| compound | case | functional | remark | quadrupole coupling C_Q of ¹⁷O [MHz] | field-gradient asymmetry η |
|---|---|---|---|---|---|
| amorphous InGaZnO4 (cooled at 270 K/ps) | O atom (bonded to 2 Ga and 1 Zn; 3.10 Å from the defect) at interstitial H (charge -1; as H on metal; nearest metals In at 1.7 Å, Zn at 3.0 Å, Ga at 3.2 Å, Zn at 3.4 Å and Zn at 3.5 Å) | r²SCAN | such values missed their lab check; a learned potential made the glass; usually not the lowest form at this charge | 5.46 | 0.39 |